Task: estimate the PBEsol+D3(BJ) result for Bi$_4$As$_2$Se$_3$ in P$\bar{3}$m1.
Answer: volume 26 Å³ per atom

Task: estimate the MACE-MPA-0 (machine-learned potential) result for LaIrSiP in P4/nmm.
Answer: bulk elastic modulus 107 GPa

Task: estimate the r2SCAN result for BeAl$_2$SiP$_4$ in I$\bar{4}$2m.
Answer: volume 19 Å³ per atom

Task: estimate the GFN1-xTB (tight binding) result for Sn3Si2 in Imm2.
Answer: volume 29 Å³ per atom

Q: What does mTASK give for Al2PAs in P3m1 (at 0.5 GPa)?
A: The computed band gap E$_g$ is 3.1 eV.

Task: estimate the r2SCAN result for ZrP$_2$ in P6/mmm.
Answer: electronic DOS in a window of about ±0.2 eV centered on the Fermi energy 0.525 states/eV per atom and average v$_F$ 7.770 10⁵ m/s

Q: What does HSE06+BSE give for MgZn$_2$O$_3$ in P31m?
A: The BSE refractive index at 589 nm is 2.060.

Task: estimate the PET-OMat-S (machine-learned potential) result for HfGaZn in Imma.
Answer: Voigt–Reuss–Hill shear modulus 73.44 GPa, isotropic Young's modulus in the Voigt–Reuss–Hill (VRH) scheme 180.8 GPa, Poisson's ratio ν$_H$ in the Hill approximation 0.231, polycrystalline P-wave velocity 4.491 km s⁻¹, polycrystalline shear wave velocity 2.657 km s⁻¹ and Debye temperature derived from elastic moduli 342.9 K

Task: estimate the evGW0@r2SCAN result for SnGeSiO$_6$ in P312.
Answer: computed band gap E$_g$ 5.1 eV

Task: estimate the HSE06 result for MgLu2SnO6 in R-3 (on the lattice of MgLa2SnO6).
Answer: computed smallest direct gap 5.110 eV

Task: estimate the PBEsol result for LaSi$_2$NbO$_8$ in I$\bar{4}$m2.
Answer: volume 12 Å³ per atom

Task: estimate the OFR2 result for Ca2ZnAuN in P4/mmm.
Answer: electronic DOS in a window of about ±0.2 eV centered on the Fermi energy 0.515 states/eV per atom